DFT results

With GGA-PBEsol, we obtain for AuO₂Y₂ [I4/mmm, no. 139] a lowest optical phonon at the zone centre (negative if imaginary) of 53.95 cm⁻¹.
Calculations on InIrMgZr [F4̄3m, no. 216] (-1.5% biaxial strain in the (001) plane) with r2SCANh yield a theoretical band gap of 1.3 eV.
Calculations on Al5PAs4 [I-4m2] with PBEsol+D3(BJ) yield a volume of 22 Å³ per atom.
Calculations on In2AsBi [I-42d] with GGA-PBEsol yield a volume of 33 Å³ per atom.
With MACE-MPA-0 (machine-learned potential), we obtain for Cu₄NbPt [F4̄3m, no. 216] a formation energy of -0.2 eV per atom.
With AM05, we obtain for cubic antiperovskite OSnSr₃ (+0.8% uniaxial strain along [001]) a volume of 27 Å³ per atom.
Calculations on IrScYZn [F4̄3m, no. 216] with PBEsol+SOC yield a volume of 19 Å³ per atom.
Calculations on Zn2SnSiP4 [I-4] with r2SCAN+D3(BJ) yield a formation energy of -0.3 eV per atom.
With r²SCAN, we obtain for Ba₂FInO₃ [P4/nmm, no. 129] (+2% biaxial strain in the (001) plane) a static dielectric constant of 25.
With GGA-PBEsol, we obtain for ordered Na₁.₅Li₀.₅Te [P4̄m2, no. 115] a lowest optical phonon at the zone centre (negative if imaginary) of 60.62 cm⁻¹, a mean electronic relative permittivity of 4.528, a long-wavelength refractive index (mean over directions) of 2.128 and a birefringence (extraordinary less ordinary index) of -0.002.
Calculations on B₂CaO₆Ti [R3̄c, no. 167] with GGA-PBEsol yield a theoretical smallest direct gap of 3.255 eV.
Calculations on Pt2CuAl [P4/mmm] with OFR2 yield a density of states within about 0.2 eV of the Fermi level of 0.192 states/eV per atom and a mean Fermi velocity of 6.284 10⁵ m/s.
With MS-B86bl, we obtain for ordered Hf₀.₅Zr₁.₅Pt [P4mm, no. 99] a volume of 20 Å³ per atom.
Calculations on PtS₆SnTi [P3m1, no. 156] with rVV10 yield a formation energy of -0.8 eV per atom.
Calculations on AlPt₂SrTi [I4̄m2, no. 119] with rSCAN (remark: doubtful: it includes the strain energy of another functional's geometry) yield a formation energy of -0.9 eV per atom.
Calculations on Br₆RbScSn [P312, no. 149] with r²SCAN yield a formation energy of -1.7 eV per atom.